Crystal; Space group; Theory; Remark; Theoretical band gap [eV]
NaTlCO3; C2/m; r2SCAN; -; 2.37
PuPtGe; Imm2; HSE06; -; 0.00
Sr₁₃Pt₂; P1̄, triclinic; r2SCAN; -; 0.00
SrIrF₆; Fm3̄m, cubic; HSE06; -; 2.06
YbAl2As2O7; R32; HSE06; -; 2.27
MgFeGe2O6; C2/c; HSE06; -; 1.79
Sr₂Ti₃O₈; C2/m, monoclinic; HSE06; -; 4.49
Tm2Mn2O7; Fd-3m; HSE06; 4f levels left out; 2.74
NaMgSnCl₆; P3̄1c, trigonal; r²SCAN+rVV10; -; 0.31
TiNbZnIn; Pmmm, orthorhombic; r2SCAN; -; 0.00
Tl₂MgFeF₆; Immm, orthorhombic; r²SCAN+U; -; 2.92
NaScAt4; P2/m; HSE06; -; 2.14
BaO₂; Pnma, orthorhombic; HSE06; -; 5.12
LiTiCl4; P2/m; HSE06; -; 2.93
CsGe2VBr8; P-3; HSE06; -; 2.13
Fr₂TlBiI₆; Fm3̄m, cubic; HSE06; -; 1.49
Sr3InAs3; Cmce; r²SCAN+rVV10; -; 0.86
AgS₂O₇; P1̄, triclinic; HSE06; -; 1.98
Ba₂Ag₃AuSb₄; P4̄m2, tetragonal; r²SCAN+rVV10; -; 0.00
LiSrTeBr; R-3m; r²SCAN+rVV10; -; 3.25
Y₃O₄Br; Cmcm, orthorhombic; HSE06; -; 5.78
Ba₃Ta₂VO₉; P3̄m1, trigonal; HSE06; -; 1.95
C7H6O4S; P21/c; HSE06; -; 3.82
tetradymite (Bi₁₄Te₁₃S₈); R3̄, rhombohedral; r²SCAN+rVV10; -; 0.63
Tl2CuSnS4; I-4; HSE06; -; 1.13
NaLiSiAs₂; C2/m, monoclinic; HSE06; -; 0.60
CoSn3(PO4)4; Pm; HSE06; -; 2.09
Mn8O21; P-1; r²SCAN+U; -; 0.39
CsAlH; R3̄m, rhombohedral; HSE06; -; 0.37
Al₂Cr₄Se₉; P3̄c1, trigonal; HSE06; -; 0.76
SrBiCuSe₃; P2₁/m, monoclinic; HSE06; -; 1.56
Ti5AgGa3; P63/mcm; r2SCAN; -; 0.00